ordered Na₀.₂₅Li₀.₇₅BC (P-6m2)
functional: PBEsol
elastic constant C33: 204.9 GPa
elastic constant C44: 36.66 GPa
Γ-point frequency of the computational cell's topmost phonon branch: 1154 cm-1
excess enthalpy over a mechanical mixture of P-6m2 NaBC and P-6m2 LiBC: 31.89 meV atom⁻¹
ν (Hill average): 0.202

BaCa₃Sb₂O (I4mm)
functional: LDA
elastic constant C33: 54.33 GPa
elastic constant C44: 22.11 GPa
Γ-point frequency of the computational cell's topmost phonon branch: 323.6 cm-1
ν (Hill average): 0.246
isotropic aggregate V_P: 4.257 km/s
isotropic aggregate V_S: 2.472 km/s

V₇Ge (I4/mmm)
functional: PBEsol
elastic constant C33: 268.9 GPa
elastic constant C44: 46.91 GPa
ν (Hill average): 0.373
isotropic aggregate V_P: 6.264 km/s
isotropic aggregate V_S: 2.822 km/s
θ_D from elastic constants: 402.2 K

RuCo₄Si₅ (P4/mmm)
functional: PBEsol
elastic constant C33: 407.4 GPa
elastic constant C44: 69.96 GPa
ν (Hill average): 0.367
isotropic aggregate V_P: 6.812 km/s
isotropic aggregate V_S: 3.126 km/s
θ_D from elastic constants: 474.4 K